DFT (PBE) predicts that a (100)-oriented tetragonal LaZnSbO surface (P4/nmm) (4.2 Å film) has a specific surface energy of 0.5 J/m^2.

r2SCAN meta-GGA gives an As-for-Si substitution in MnP-type IrSi (Pnma) (1 in 16) (remark: doubtful) a density of states within about 0.4 eV of the Fermi energy of 0.357 states/eV per atom.

DFT (PBE) predicts that trigonal Pb$_{2}$SnS$_{2}$Te (P3m1) has a lattice parameter a of 4.340 angstrom and a c-axis length of 10.63 angstrom.

DFT (PBEsol) gives a neutral vacancy on the Bi sublattice in trigonal CaMg$_{2}$Bi$_{2}$ (P-3m1) (30-atom cell, from the pure elements) (remark: doubtful) an E$_{f}$ of 2.7 eV.